Computed values

PBE+D3(BJ) gives HfZrCl8 in P2, #3 ((001) biaxial strain, ε = -0.75%) (remark: doubtful) a CBM effective mass of 5.62 m₀.
r2SCAN gives BaSr2Ti3O9 in P-3m1 (+2.25% biaxial strain in the (0001) plane, other dimensions held) (remark: doubtful: the result may have an error that comes from the set-up or the analysis) a CBM effective mass of 0.65 m₀.